We ran optB88-vdW on rev-vdW-DF2 geometries on an ordered monolayer of the carboxylic acid C7H5F9O2 (R-COOH → RCOO* + ½ H2, R = 1H,1H,2H,2H-perfluorohexyl) on clean (110) facet of RuAl (remark: not checked against measurements; r2SCAN+rVV10's magnetism here may be an artefact; a small difference, which magnifies errors) and found that its reaction energy per added molecule (on going from 2.28 to 2.66 per nm², negative if favourable) is -1.7 eV and its reaction energy per added molecule (on going from 2.66 to 3.19 per nm², negative if favourable) is -2.3 eV. We ran rev-vdW-DF2 on an ordered monolayer of the carboxylic acid C12H24O2 (R-COOH → RCOO* + H*, R = undecyl, H* on a surface anion) on clean (10-10) facet of AlN (remark: not checked against measurements; a small difference, which magnifies errors) and found that its reaction energy per added molecule (on going from 2.59 to 3.24 per nm², negative if favourable) is -5.6 eV and its reaction energy per added molecule (on going from 3.24 to 4.32 per nm², negative if favourable) is -3.1 eV. When an ordered monolayer of the thiol C6HF5S (R-SH → RS* + H*, R = pentafluorophenyl, H* on a surface anion) on anatase-type TiO₂ with a clean exposed (101) plane is calculated with r2SCAN+rVV10 on rev-vdW-DF2 geometries (remark: not checked against measurements; a small difference, which magnifies errors), the reaction energy per added molecule (on going from 2.07 to 2.58 per nm², negative if favourable) is -1.7 eV and the reaction energy per added molecule (on going from 2.58 to 3.45 per nm², negative if favourable) is -0.8 eV. We ran BEEF-vdW on rev-vdW-DF2 geometries on an ordered monolayer of the phosphonic acid C12H11O3P (R-PO(OH)2 → RPO3H* + ½ H2, R = biphenyl-4-yl) on bare Ag(111) substrate (remark: not checked against measurements; a small difference, which magnifies errors) and found that its reaction energy per added molecule (on going from 3.47 to 3.97 per nm², negative if favourable) is -0.9 eV and its reaction energy per added molecule (on going from 3.97 to 4.63 per nm², negative if favourable) is -1.1 eV.